Crystal  Symmetry  System  Method  Result
BaLuHO2  P1  -  r²SCAN  net magnetic moment 0.00 μB per atom
Y5Ge3C  P63/mcm  (0001) surface  r²SCAN  surface energy 1.07 J/m²
Ba4Sc2Zr2O11  P4/mmm  -  r²SCAN  volume 15.3 Å³ per atom
ZrIrAu  Cmcm  -  r²SCAN  shear modulus 38 GPa; Young's modulus 106 GPa
AgZn2AlTe4  P-42m  -  G0W0 with spin-orbit coupling  calculated band gap 1.71 eV
FeGe16Si6O44(PO4)  C2  (100) surface  r²SCAN  surface energy 1.01 J/m²
Al4Si3O12  I-42d  -  r²SCAN  bulk modulus 213 GPa
MnHf2N4  P63/mmc  -  r²SCAN  formation energy -1.30 eV per atom
TiMnSb  Pnma  -  r²SCAN  shear modulus 35 GPa; Young's modulus 90 GPa
RaPbS2  P21/c  Tl incorporated on the Pb sublattice (TlPb)  the study of a defect (r2SCAN, against HSE06's band edges, with one trapped carrier's self-interaction removed)  defect's formation energy in mid-gap, under the growth that favours it 0.03 eV
B10O9N4  P-6  -  r²SCAN  volume 11.8 Å³ per atom
CaGaSiN3  Cc  -  r²SCAN  density 4.13 g/cm³; energy above competing phases 2 meV/atom; cohesive energy 5.17 eV/atom